DFT results

Within SCAN, an isolated sheet of PdPtSe2S2 (εxx = +2.25%, other strain components zero, x ∥ shortest lattice vector) is found to have an E_vac − E_VBM of 5.57 eV.

tetragonal Mn2AsCl (P4mm) (+1.5% [110]/[001] shear strain) was studied in rev-vdW-DF2, where its DOS within ~0.4 eV of EF equals 0.371 states/eV per atom, its highest spin magnetic moment among all atomic sites equals 3.453 μB, its E(ε) − E(0) equals 0.203 meV atom⁻¹ and its shear stress component equals 0.208 GPa.

hexagonal NbMnB (P-62m) was studied in PET-OMat-S (machine-learned potential) (remark: without LO-TO splitting), where its maximum zone-center phonon frequency (no LO-TO splitting) equals 545 cm-1.

orthorhombic VMoGeSi3 (Amm2) was studied in DFT-PBEsol, where its volume equals 13.4 Å³/atom.

monoclinic HfNbGe2Si2 (C2) (uniaxially strained by +1% along [010]) was studied in DFT-PBE, where its volume equals 16.4 Å³/atom.

tetragonal TaNb2Co3 (P4/mmm) (AFM, alternating (110) planes) was studied in DFT-PBEsol, where its DOS within ~0.4 eV of EF equals 1.151 states/eV per atom, its highest spin magnetic moment among all atomic sites equals 1.191 μB and its total energy with respect to the ferromagnetically initialised solution equals -14.47 meV per Co atom.

Within LDA (VWN), cubic AgCuCoSn (F-43m) is found to have a net magnetic moment μ of 0.00 μ_B/atom.

Within SCAN, cubic ferrous oxide (Fm-3m) (relaxed from I4/mmm) (remark: doubtful: it includes the strain energy of another functional's geometry) is found to have a ΔE relative to the B1 phase of -0.38 meV atom⁻¹.

orthorhombic RuCo2Si6 (Immm) was studied in DFT-PBEsol, where its unit-cell parameter a equals 3.770 Å, its unit-cell edge length b equals 5.580 Å, its c lattice constant equals 11.33 Å, its crystallographic density Dx equals 5.397 g/cc and its mean nearest-neighbour (NN) spacing equals 2.320 Å.

monoclinic CdZnW2O8 (P2) ((001) biaxial strain, ε = -1%) was studied in DFT-PBEsol, where its volume equals 11.7 Å³/atom.

Within DFT (r2SCAN), an isolated sheet of ordered W0.5Mo0.5Te2 (εxx = +2%, other strain components zero, x ∥ shortest lattice vector) is found to have an E_vac − E_VBM of 4.86 eV.

tetragonal SrAl2ZrO6 (P4/mmm) was studied in HSE06@PBE, where its theoretical energy band gap equals 3.60 eV.

Within DFT-PBEsol, tetragonal dihafnium nitride (P42/mnm) is found to have a volume of 15.0 Å³/atom.

rhombohedral Li2NbBiO6 (R3) was studied in DFT (r2SCAN), where its reciprocal of the direction-averaged inverse hole effective mass equals 2.012 m₀.

An isolated sheet of antimony tritelluride (in-plane εxx = εyy = -1.5%) was studied in DFT (LDA), where its E(ε) − E(0) equals 3.873 meV atom⁻¹ and its average in-plane stress (tensile positive) equals -1.373 N/m.

Within rev-vdW-DF2, monoclinic InGe2TaTe8 (Cm) is found to have a volume of 30.8 Å³/atom.